Simulation summary

Fr2TlYBr6 (#225) by r2SCAN+rVV10 -> theoretical minimum direct band gap 3.90 eV, theoretical fundamental gap including spin–orbit effects 3.68 eV, theoretical direct gap Eg,dir with spin-orbit coupling included 3.68 eV
ZrCo2Ge2 (#139) by r2SCAN -> CIE 1976 lightness 72, color coordinate a* -1, b* 2, CIELAB chroma C* 2
Y4Al4O11 (#1) by r2SCAN -> number of electrons in occupied 4d states per Y atom 1.3, Y 4d-band center vs. VBM (occupied states) -5.63 eV, number of electrons in occupied 3p states per Al atom 0.8, Al 3p-band center vs. VBM (occupied states) -6.33 eV, number of electrons in occupied 2p states per O atom 5.1, O 2p-band center vs. VBM (occupied states) -5.64 eV
Tl2CuVCl6 (#164) by r2SCAN+U+rVV10 -> Cl NQCC (absolute value) 13.3 MHz, maximum chlorine nuclear quadrupole resonance (NQR) frequency 7.39 MHz